PBEsol on HSE06 geometries gives a defect pair of Al on the Zn site and a vacancy on the In sublattice (Al_Zn–V_In) in InGaZnO₄ (P2/m) (Ga and Zn ordered in rows, charge -1, spin 1/2, on the In site with 6 O at a mean 2.19 Å, about Cs symmetry, nucleus: In with 6 O at 2.11 to 2.29 Å, 3.97 Å from the atom with the most spin, mean of 2 alike) (remark: the isotropic part lacks core polarization) an indium-115 isotropic HFC constant of -13.6 MHz and an anisotropic ¹¹⁵In hyperfine interaction constant b (A∥ = a + 2b) of 0.18 MHz. HSE06 gives F on O's site next to a vacancy of In in bixbyite In2O3 (Ia-3) (charge -1, spin 1/2, on the In site with 6 O at a mean 2.19 Å, about C1 symmetry, nucleus: In with 6 O at 2.13 to 2.26 Å, 4.76 Å from the atom with the most spin) (remark: this charge is never the stable one; the isotropic part lacks core polarization) an indium-115 isotropic HFC constant of -25.1 MHz and an anisotropic ¹¹⁵In hyperfine interaction constant b (A∥ = a + 2b) of 1.48 MHz.